Calculated properties

- ordered Cs0.2K0.4Rb0.4F [C2/m]: DFT (r2SCAN) E_f -2.88 eV atom⁻¹
- Nb2VCu2 [Fmmm]: hybrid DFT (HSE06) atomic volume 14.6 A^3/atom
- Ca1 Ge1 Pd3 [P4mm]: r2SCAN+D3(BJ)-ATM atomic volume 18.3 A^3/atom
- Ca1 Ga2 Mg2 N4 [Cm]: hybrid DFT (HSE06) theoretical band gap 2.88 eV
- As2 Ca1 La1 Zn2 [P-3m1]: optB88-vdW atomic volume 22.9 A^3/atom
- Rh1 Si1 Sr1 [P4/nmm]: BEEF-vdW E_f -0.74 eV atom⁻¹
- WC-type MoN [P-6m2], +1.5% shear strain between [1-100] and [11-20]: DFT (PBEsol) DOS near E_F (about ±0.2 eV) 0.532 states/eV per atom, mean carrier speed at the Fermi energy 6.412 10⁵ m/s, strain energy per atom 1.615 meV per atom, shear stress τ 3.501 GPa
- C1 Ge1 Zr2 [R3m]: DFT (r2SCAN) DOS near E_F (about ±0.2 eV) 0.436 states/eV per atom, mean carrier speed at the Fermi energy 5.343 10⁵ m/s